compound & symmetry & functional & result \\
\hline
ZrGeO4 & Cmmm & MACE-MPA-0 (machine-learned potential) & Hill-averaged shear modulus G$_{H}$ 96.35 GPa; Hill Young's modulus E$_{H}$ 248.4 GPa; polycrystalline Poisson's ratio ν (Hill average) 0.289; v$_{L}$ (polycrystal) 7.707 km/s; polycrystalline shear wave velocity 4.198 km/s; Debye temperature from elastic wave velocities 617.0 K \\
xenotime YPO$_{4}$ & I4$_{1}$/amd, #141 & DFT-r2SCAN & Hill-averaged shear modulus G$_{H}$ 67.12 GPa; Hill Young's modulus E$_{H}$ 175.3 GPa; C$_{11}$ 279.8 GPa; C$_{12}$ 30.66 GPa; C$_{13}$ 99.76 GPa; C$_{33}$ 376.0 GPa \\
PtTa & Cmcm, #63 & PET-OMAD-S (machine-learned potential) & Hill-averaged shear modulus G$_{H}$ 57.85 GPa; Hill Young's modulus E$_{H}$ 160.8 GPa; polycrystalline Poisson's ratio ν (Hill average) 0.390; v$_{L}$ (polycrystal) 4.084 km/s; polycrystalline shear wave velocity 1.734 km/s; Debye temperature from elastic wave velocities 230.5 K \\
CdHg2ZnTe4 & Amm2 & Stillinger-Weber (force field) & Hill-averaged shear modulus G$_{H}$ 17.37 GPa; Hill Young's modulus E$_{H}$ 46.20 GPa; polycrystalline Poisson's ratio ν (Hill average) 0.330; v$_{L}$ (polycrystal) 3.128 km/s; polycrystalline shear wave velocity 1.577 km/s; Debye temperature from elastic wave velocities 165.2 K \\
AgCdPt$_{3}$ & P2/m, #10 & PET-MAD-S 1.6 (machine-learned potential) & Hill-averaged shear modulus G$_{H}$ 47.63 GPa; Hill Young's modulus E$_{H}$ 129.9 GPa; ω$_{max}$(Γ) of the simulation cell 195.5 1/cm; mixing enthalpy with respect to R-3m Pt$_{3}$Ag$_{2}$ and R-3m Pt$_{3}$Cd$_{2}$ -22.46 meV per atom; polycrystalline Poisson's ratio ν (Hill average) 0.364; v$_{L}$ (polycrystal) 3.680 km/s \\
NaBSiS$_{4}$ & I-4, #82 & SevenNet-l3i5 (machine-learned potential) & Hill-averaged shear modulus G$_{H}$ 18.42 GPa; Hill Young's modulus E$_{H}$ 48.18 GPa; C$_{11}$ 75.30 GPa; C$_{12}$ 26.24 GPa; C$_{13}$ 30.88 GPa; C$_{33}$ 53.34 GPa \\
Ti$_{2}$Hf$_{2}$CN$_{3}$ & Pmmm, #47 & PET-OMAD-S (machine-learned potential) & Hill-averaged shear modulus G$_{H}$ 174.2 GPa; Hill Young's modulus E$_{H}$ 428.4 GPa; polycrystalline Poisson's ratio ν (Hill average) 0.229; v$_{L}$ (polycrystal) 7.071 km/s; polycrystalline shear wave velocity 4.190 km/s; Debye temperature from elastic wave velocities 629.0 K \\
LaYSeS & R3m & PET-MAD-S 1.6 (machine-learned potential) & Hill-averaged shear modulus G$_{H}$ 35.59 GPa; Hill Young's modulus E$_{H}$ 93.17 GPa; C$_{11}$ 128.3 GPa; C$_{12}$ 47.42 GPa; C$_{13}$ 67.98 GPa; C$_{33}$ 108.3 GPa \\
Pd$_{10}$TaZr & C2/m, #12 & PET-OMat-S (machine-learned potential) & Hill-averaged shear modulus G$_{H}$ 68.36 GPa; Hill Young's modulus E$_{H}$ 181.0 GPa; polycrystalline Poisson's ratio ν (Hill average) 0.324; v$_{L}$ (polycrystal) 4.733 km/s; polycrystalline shear wave velocity 2.414 km/s; Debye temperature from elastic wave velocities 321.2 K \\
TaCaO$_{3}$ & R3c, #161 & MACE-MPA-0 (machine-learned potential) & Hill-averaged shear modulus G$_{H}$ 53.41 GPa; Hill Young's modulus E$_{H}$ 145.4 GPa; C$_{11}$ 273.4 GPa; C$_{12}$ 160.1 GPa; C$_{13}$ 146.6 GPa; C$_{33}$ 175.8 GPa \\
Cu2ZnSnSe4 & I-42m & PET-OMAD-S (machine-learned potential) & Hill-averaged shear modulus G$_{H}$ 24.07 GPa; Hill Young's modulus E$_{H}$ 64.07 GPa; C$_{11}$ 82.06 GPa; C$_{12}$ 53.97 GPa; C$_{13}$ 53.69 GPa; C$_{33}$ 81.68 GPa \\
BaIrRhC2 & I-4m2 & PET-OMat-S (machine-learned potential) & Hill-averaged shear modulus G$_{H}$ 48.84 GPa; Hill Young's modulus E$_{H}$ 129.1 GPa; C$_{11}$ 252.2 GPa; C$_{12}$ 165.7 GPa; C$_{13}$ 19.89 GPa; C$_{33}$ 215.9 GPa \\
InGeTe$_{3}$ & R-3, #148 & rVV10 & Hill-averaged shear modulus G$_{H}$ 12.71 GPa; Hill Young's modulus E$_{H}$ 33.01 GPa; C$_{11}$ 63.55 GPa; C$_{12}$ 24.42 GPa; C$_{13}$ 13.83 GPa; C$_{33}$ 32.42 GPa \\
Cd$_{6}$SSe$_{4}$Te & P3m1, #156 & Stillinger-Weber (force field) & Hill-averaged shear modulus G$_{H}$ 29.28 GPa; Hill Young's modulus E$_{H}$ 73.90 GPa; C$_{11}$ 90.83 GPa; C$_{12}$ 32.80 GPa; C$_{13}$ 29.95 GPa; C$_{33}$ 99.01 GPa \\
MoNbTi$_{2}$Si$_{4}$ & Pmm2, #25 & PET-OMat-S (machine-learned potential) & Hill-averaged shear modulus G$_{H}$ 52.02 GPa; Hill Young's modulus E$_{H}$ 139.2 GPa; polycrystalline Poisson's ratio ν (Hill average) 0.338; v$_{L}$ (polycrystal) 6.290 km/s; polycrystalline shear wave velocity 3.111 km/s; Debye temperature from elastic wave velocities 418.5 K \\
SnNi$_{2}$ & Fd-3m, #227 & BEEF-vdW & Hill-averaged shear modulus G$_{H}$ 28.53 GPa; Hill Young's modulus E$_{H}$ 79.32 GPa; C$_{11}$ 136.0 GPa; C$_{12}$ 112.6 GPa; C$_{44}$ 51.13 GPa; polycrystalline Poisson's ratio ν (Hill average) 0.390 \\